Computed values

With PET-OMat-S (machine-learned potential), we obtain for AgBC4N4 (P-43m) (-1.6% biaxial strain in the (001) plane) a ΔE vs. the undeformed cell of 0.531 meV atom⁻¹ and an average in-plane stress (σxx + σyy)/2 (tensile > 0) of -0.254 GPa. With MACE-MPA-0 (machine-learned potential), we obtain for FeScC₂ (Amm2) (-0.8% biaxial strain in the (001) plane) a volume of 10.5 Å³/atom. Calculations on Ge₄Si₃C (R3m) (-1.5% biaxial strain in the (11-20) plane) with DFT-PBEsol yield a volume of 18.5 Å³/atom. With SevenNet-0 (machine-learned potential), we obtain for CuGeP₂ (Ama2) an ω_max(Γ) of the simulation cell of 299.8 cm⁻¹ and an energy per atom referenced to the I4̄2d atomic arrangement of 19.43 meV atom⁻¹. Calculations on AgBC4As4 (P-43m) with DFT-PBEsol (remark: without LO-TO splitting) yield a highest optical phonon frequency at Γ of 1331 cm⁻¹. Calculations on Sn₄Ti₆Zr (R3̄m) (-1% biaxial strain in the (0001) plane) with PET-MAD-S 1.6 (machine-learned potential) yield a ΔE vs. the undeformed cell of 2.879 meV atom⁻¹ and an average in-plane stress (σxx + σyy)/2 (tensile > 0) of -2.447 GPa. With DFT-HSE06, we obtain for MgCaO₄ (P2₁/c) a calculated Eg of 5.88 eV. With DFT-r2SCAN, we obtain for CaSiSe₃ (Pm3̄m) a N(E) within ~0.2 eV of EF of 0.421 states/eV per atom. Calculations on Ti3SiGe (Cmcm) with DFT-PBEsol yield a N(E) within ~0.2 eV of EF of 0.802 states/eV per atom, a G_VRH of 56.03 GPa, a Young's modulus E in the Hill approximation of 147.3 GPa, a ν_VRH of 0.314, a polycrystalline longitudinal sound velocity of 6.425 km/s and a polycrystalline transverse sound velocity of 3.344 km/s. With DFT-HSE06, we obtain for GaAl₃Au₂Rh₄Mn₂Ti₄ (Fmm2) a N(E) within ~0.4 eV of EF of 0.262 states/eV per atom. Calculations on Mg2Sc2Cu (I4/mmm) with DFT-r2SCAN yield a volume of 20.7 Å³/atom. Calculations on FeOI (P2/c) with rVV10 yield a volume of 20.6 Å³/atom.